First-principles data

The vacancy-Mg pair ($\mathrm{V_{O}}$–$\mathrm{Mg_{Ga}}$) in β-Ga$_2$O$_3$ in C2/m (charge 0, spin 1/2, on the O site with 3 Ga at a mean 1.91 Å and the Ga site with 6 O at a mean 2.00 Å, about C1 symmetry, nucleus: Ga with 5 O at 1.91 to 1.98 Å, 3.52 Å from the atom with the most spin) was studied in HSE06 (remark: this charge is never the stable one; the isotropic part lacks core polarization), where its principal ⁶⁹Ga hyperfine value (smallest in size) equals 69.1 MHz, its principal ⁶⁹Ga hyperfine value (middle in size) equals 69.3 MHz and its principal ⁶⁹Ga hyperfine value (largest in size) equals 91.2 MHz.

Ga-site Co in GaN (charge -1, spin 3/2, about C3v symmetry, nucleus: Ga with 4 N at 1.91 to 1.96 Å, 3.18 Å from the atom with the most spin, mean of 6 alike) was studied in HSE06 (remark: the isotropic part lacks core polarization), where its principal ⁶⁹Ga hyperfine value (smallest in size) equals 1.75 MHz, its principal ⁶⁹Ga hyperfine value (middle in size) equals 2.78 MHz and its principal ⁶⁹Ga hyperfine value (largest in size) equals 3.54 MHz.